Simulation summary

optB88-vdW run on monoclinic NbTi2SiC4 in No. 6 (remark: doubtful: the cells may differ in a second way, such as a distortion that only some of them made, so their differences needn't come from the stated change) finished: density of states within about 0.4 eV of the Fermi level = 0.387 states/eV per atom
r²SCAN+D3(BJ) run on monoclinic HfSeTe in No. 12, point defect S_Se, 1 out of 12 finished: lattice constant a = 14.49 Å, lattice constant b = 3.865 Å, lattice constant c = 6.671 Å, mean distance from the doped site to its 3 nearest neighbours = 2.533 Å, change in volume per atom = -0.317 %
DFT-PBEsol run on rhombohedral Ta4Nb3C7 in No. 166 finished: formation energy = -0.67 eV per atom
r²SCAN+D3(BJ) run on TaMoS3Se in P3m1, Bi substituting for Se (next to 3 Ta), 1 in 6 finished: lattice constant a = 3.254 Å, lattice constant c = 25.43 Å, mean distance from the doped site to its 3 nearest neighbours = 3.044 Å, change in volume per atom = 0.590 %
DFT-PBEsol run on Y2PdGa2 in C2/m, (010) surface, 6.4 Å film finished: surface energy = 1.49 J/m²
HSE12 run on monoclinic NaO2Cl(100) surface in No. 15, film 5.8 angstroms in thickness finished: electron affinity = 1.10 eV
DFT-r2SCAN run on hexagonal BaZnGa in No. 187, neutral point defect Zn_i, 24 atoms/cell finished: density of states within about 0.4 eV of the Fermi level = 0.674 states/eV per atom
DFT-PBEsol run on cubic CoSeS in No. 198 finished: volume = 14.3 Å³ per atom
DFT-PBEsol run on AlSb in P42/mnm finished: calculated band gap = 0.73 eV [observed: AlSb (phase not stated): band gap 1.6 eV (indirect, approximate absorption edge, optical absorption)]
DFT-r2SCAN run on orthorhombic Cu2ZnSnSe2Te2 in No. 42 finished: density of states within about 0.4 eV of the Fermi level = 0.140 states/eV per atom
DFT-PBEsol run on hexagonal Ba2PbBr3I3 in No. 189 finished: hole mass (harmonic mean over directions) = 0.727 m_e, shear modulus (Hill average) = 15.36 GPa, Young's modulus (Hill average) = 39.81 GPa, elastic constant C11 = 52.84 GPa, elastic constant C12 = 22.51 GPa, elastic constant C13 = 25.19 GPa
DFT-r2SCAN run on HfZrSbAs in P-3m1, P substituting for As (next to 6 Zr), 1 in 8 finished: lattice constant a = 3.910 Å, lattice constant c = 13.24 Å, mean distance from the doped site to its 6 nearest neighbours = 2.583 Å, change in volume per atom = -0.572 %